GaNbO4 [I41md]
functional: DFT (r2SCAN)
cell length a: 6.567 Å
lattice parameter c: 6.048 Å
theoretical density: 5.772 g/cc
mean nearest-neighbour distance: 1.942 Å